DFT results

With r²SCAN, we obtain for ZrNi4In (F-43m) (remark: the magnetic order is undecided) a total magnetic moment per atom of 0.04 Bohr magnetons per atom. With r²SCAN, we obtain for InTiS2 (R-3m) a D_calc of 4.41 g/cm³, an energy above the convex hull of competing phases of 19 meV per atom, a cohesive energy E_c of 4.43 eV atom⁻¹ and a total DOS at the Fermi energy of 0.53 per eV per atom. With r²SCAN, we obtain for Ho2AlSi2 (Immm) (remark: 4f moments left out) a total magnetic moment per atom of 0.00 Bohr magnetons per atom. With r²SCAN, we obtain for TaHfAs (Pnma) a modulus of rigidity (G) of 94 GPa and a Young's modulus (Y) of 240 GPa. Calculations on ZnMg2Se2S (Cc) with HSE yield a theoretical bandgap of 3.45 eV. With r2SCAN+rVV10, we obtain for MnAsSe4 (C2/m) a sliding energy barrier of 1.18 meV/Å² and a sliding barrier ΔE_slide (larger value if there are two inequivalent gaps) of 1.18 meV/Å². With DD-r2SCANH with spin-orbit coupling, we obtain for AlMg2AgS4 (I-42m) a theoretical bandgap of 4.42 eV. With the study of a defect in HSE06 (with r2SCAN+rVV10's lattice and size correction), we obtain for the Br_{O} defect in cubic arsenic trioxide a HSE06 donor ionization energy of 2.59 eV, an E_A − E_VBM of the defect (HSE06) of 2.84 eV and a min(E_T − E_V, E_C − E_T) for the deepest defect level in HSE06 of 2.59 eV. With r²SCAN, we obtain for InCdLi2 (F-43m) an enthalpy of formation of -0.35 eV atom⁻¹. With r²SCAN, we obtain for a Bi7FeAl8B16O48(010) slab (C2) (remark: may be polar) a surface formation energy of 0.93 J/m^2. Calculations on C on Ge's site in In4GeS4 (Pa-3) with r2SCAN, against HSE06's band edges yield a position of the defect's donor level below E_CBM of 1.73 eV and a distance of the deepest charge transition level from the closer band edge of 0.29 eV. Calculations on CdMg2Te3 (Cc) with r²SCAN (remark: no self-trapped carrier was found) yield an energy gain upon hole self-trapping of 0.00 eV. With the study of doping limits (r2SCAN, against HSE06's band edges), we obtain for BeBa2N2 (I4/mmm) a p-type pinning energy relative to the VBM of 0.43 eV, a depth of the n-type pinning level below the bottom of the conduction band of -0.24 eV and a larger of the doping-limit offsets E_C − E_lim(n) and E_lim(p) − E_V of 0.43 eV. Calculations on In6TeO12 (R-3) with DD-r2SCANH with spin-orbit coupling yield a difference between the lowest direct and fundamental band gaps (E_dir − E_g) in DD-r2SCANH of 0.00 eV. Calculations on In23Sc8Sr (P4/mmm) with r²SCAN yield a D_calc of 6.89 g/cm³, an energy above the convex hull of competing phases of 60 meV per atom, a cohesive energy E_c of 3.16 eV atom⁻¹ and a total DOS at the Fermi energy of 0.45 per eV per atom. Calculations on LaSr8Ba23O32 (P4/mmm) with r2SCAN0 yield a volume of 19.9 Å³/atom. Calculations on Hf4MgN5 (I4/m) with r²SCAN yield a modulus of rigidity (G) of 182 GPa and a Young's modulus (Y) of 442 GPa. Calculations on Sn2Mg4Ca (P4_2/mnm) with r²SCAN yield a bulk modulus B of 44 GPa. Calculations on a neutral Pd vacancy in PdPt3 (I4/mmm) (Pd-rich) with r²SCAN yield an E_f of 0.86 eV. Calculations on Al6Ru5Co (Cmmm) with r²SCAN yield a D_calc of 7.73 g/cm³, an energy above the convex hull of competing phases of 8 meV per atom, a cohesive energy E_c of 5.49 eV atom⁻¹ and a total DOS at the Fermi energy of 0.72 per eV per atom. With RPBE, we obtain for a GaZnMn2(111) slab (P4/mmm) (remark: on (111), next to Ga, Mn and Zn) a RPBE activation energy for N2 dissociation from the gas phase of 2.12 eV and a N2 dissociation TS energy (RPBE) of 2.118 eV. With r²SCAN, we obtain for an aluminate sodalite Al6Ca4O12S(310) slab (remark: may be polar) a surface formation energy of 1.55 J/m^2. Calculations on tungsten aluminum boride (WAlB) (Cmcm) with r²SCAN yield a D_calc of 10.61 g/cm³, an energy above the convex hull of competing phases of -22 meV per atom and a total DOS at the Fermi energy of 0.19 per eV per atom. With r2SCAN+rVV10, we obtain for a Bi2In5Te(114) slab (I4/mcm) an E_vac − E_F of 4.26 eV. Calculations on an Al2InN3(010) slab (Cmc2_1) with r²SCAN yield a surface formation energy of 1.92 J/m^2. Calculations on Mo3W2Si3 (Ibam) (face: (1 1 0)) with r²SCAN yield a (110) surface energy (lowest-energy termination) of 2.06 J/m^2 and an electron work function ϕ of the (110) facet in its energetically favoured termination of 4.81 eV. With r2SCAN+U, we obtain for gadolinium molybdate (Gd2Mo3O12) (C2/c) (remark: the magnetic order is undecided) a largest atomic magnetic moment of 6.88 μB, a saturation magnetization of 0.70 T and a lowest energy among non-FM spin configurations, referenced to FM of 0.0 meV per magnetic atom. With r²SCAN, we obtain for a dilute Si solute in Hf3Ge2 (P4/mbm) an E_sol(Si_Ge) of -1.32 eV, a ΔH_sol(Si on Ge site) at saturation of 0.02 eV, a Si_Ge defect relaxation volume ΔV_rel of -2.0 Å3 and a solute–vacancy binding energy of Si substituting for Ge of -0.18 eV. With r²SCAN, we obtain for a Zr4O(2-1-16) slab (R-3) a surface formation energy of 1.84 J/m^2. Calculations on TaNb4Sb4 (I4/m) with r2SCAN, for its lowest face yield a γ_s of 0.75 J/m^2 and a workfunction ϕ of 4.14 eV. With HSE06+D3, we obtain for Cd2SbBr (I-42d) a theoretical bandgap of 1.27 eV. With r²SCAN, we obtain for AsS2 (C2) a volume of 25.4 Å³/atom.